DFT results

compound; symmetry; system; theory; result; measured
HfTiRhAg3; P4mm; -; r2SCAN; atomic volume 17 A^3/atom; -
ordered Hg0.4Zn0.6Se0.8Te0.2; R3m, no. 160; at 4 gigapascals; PBEsol; computed bandgap energy 0.0 eV; -
Cu2CdGeS4; Ama2, no. 40; -; r2SCAN; "ρ_calc 4.538 g/cm^3; average nearest-neighbor distance 2.297 Å; unit-cell edge length a 8.051 Å; b lattice parameter 7.608 Å; c lattice constant 10.52 Å; mean Cd-site bond distance (CN = 4) 2.548 Å"; Cu2CdGeS4 (orthorhombic, Pmn21): density = 4.6 g/cm³ (from X-ray cell)
strontium lead cobalt carbide (SrPbCo4C4); I422, no. 97; -; HSE06; computed bandgap energy 0.0 eV; -
CSe2; Cmce, no. 64; at 0.5 gigapascals; LDA; atomic volume 23 A^3/atom; -
PbSn2HgSe4; Imma; Imma order with 62% unlike pairs; PET-OMat-S (machine-learned potential); enthalpy of formation -0.4 eV/atom; -
Cs2TiBr4I2; Immm, no. 71; -; LDA; enthalpy of formation -2.0 eV/atom; -
NiFe3; R-3m; -; PBEsol; atomic volume 11 A^3/atom; -
Ni5Ag4; I4/mmm; -; PET-OMat-S (machine-learned potential); bulk modulus B_0 130 GPa; -
MgCu2SiTe3S; Pc, no. 7; -; mBJ; conduction-band effective mass 0.50 mₑ; -
CaBePH; P3m1, no. 156; -; PBEsol; "harmonic average of the effective mass of holes over crystal directions 0.355 mₑ; isotropic shear modulus μ (Hill approximation) 62.24 GPa; polycrystalline Young's modulus (Hill) 146.1 GPa; elastic modulus C11 192.8 GPa; elastic modulus C12 44.98 GPa"; -
hafnium telluride (HfTe); I41md, no. 109; -; r2SCAN; "ρ_calc 10.86 g/cm^3; average nearest-neighbor distance 2.886 Å; unit-cell edge length a 3.784 Å; c lattice constant 13.07 Å; mean Te-site bond distance (CN = 6) 2.888 Å"; -
ordered Hf0.5Zr0.5WCN; C2/m, no. 12; using the HfZrTi2C2N2 cell parameters; PBEsol; computed bandgap energy 0.0 eV; -
magnesium manganese silicide (MgMnSi); P4/nmm, no. 129; -; rVV10; atomic volume 16 A^3/atom; -
ZrBi2Sb; Cmc21; -; SCAN; near-Fermi-level density of states (DOS, window half-width ≈ 0.2 eV) 0.441 states/eV per atom; -
rubidium chromium selenide (RbCrSe2); R-3m, no. 166; AFM ↑↓↑↓; HSE06; "maximum local spin moment 3.099 Bohr magnetons; energy relative to the ferromagnetically initialized state 64.10 meV per Cr atom"; -